First-principles data

Q: What does LDA give for a (110)-oriented surface of intermetallic TiMnFePt (F-43m, No. 216) (d_slab = 8.5 Å) (remark: doubtful: it includes the strain energy of another functional's geometry)?
A: The E_surf is 2.39 J m⁻².

Task: estimate the PBEsol result for LiSb3O4Cl2 (Amm2).
Answer: frequency of the lowest Γ-point optical mode (negative values denote imaginary frequencies) 84.32 cm^-1

Task: estimate the r2SCAN result for substitutional antimony on the tin site in GeO8SiSn2 (C2, No. 5) (1/4 substitution).
Answer: total spin magnetic moment of the cell 1 Bohr magnetons and largest on-site spin moment 0.229 Bohr magnetons

Task: estimate the PET-OMAD-S (machine-learned potential) result for the (100) surface of V3W3Mo2 (Immm) (6.1 Å film) (remark: doubtful: the cells may differ in a second way, such as a distortion that only some of them made, so their differences needn't come from the stated change).
Answer: E_surf 3.51 J m⁻²

Q: What does PBEsol give for a (110)-oriented surface of intermetallic MgSc4Zr (P4/mmm, No. 123) (d_slab = 11.3 Å)?
A: The E_surf is 1.26 J m⁻².

Q: What does GW (G0W0 from r²SCAN) give for MgBi2F12 (P-1) (remark: doubtful)?
A: The calculated largest E_g near the Fermi energy is 6.139 eV.

Q: What does r2SCAN give for Mn9Si2Ge (P-3m1)?
A: The D(E) averaged from about 0.4 eV below to about 0.4 eV above E_F is 0.759 states/eV per atom, the spin polarization near E_F is -24.43 %, the G_H is 85.10 GPa, the Young's modulus (Voigt–Reuss–Hill average) is 180.1 GPa, the largest on-site spin moment is 3.123 Bohr magnetons and the mixing enthalpy with respect to Pm-3m Mn3Ge and Pm-3m Mn3Si is 7.898 meV/atom.

Q: What does HSE06 give for the (010) surface of Rb2AgNbS4 (Fddd) (10.1 Å film)?
A: The ionization energy is 5.46 eV.

Task: estimate the PBEsol result for Ti3Se (Cmcm).
Answer: ΔH_f -0.71 eV per atom

Task: estimate the r²SCAN+SOC result for a (100)-oriented surface of intermetallic AgCu (P4/nmm, No. 129) (d_slab = 4.3 Å).
Answer: D(E) averaged from about 0.2 eV below to about 0.2 eV above E_F 0.251 states/eV per atom

Task: estimate the GAM result for a (001)-oriented surface of intermetallic CaNi4Sn6 (I-42m, No. 121) (d_slab = 4.7 Å) (remark: doubtful: it includes the strain energy of another functional's geometry).
Answer: E_surf 0.59 J m⁻²

Q: What does PBEsol give for the (100) surface of LaMnRuP2 (I-4m2) (6.0 Å film) (remark: doubtful)?
A: The mean nearest-neighbour (NN) spacing is 2.404 angstrom, the film thickness (nucleus to nucleus) is 4.322 angstrom and the shortest interatomic contact is 2.212 angstrom.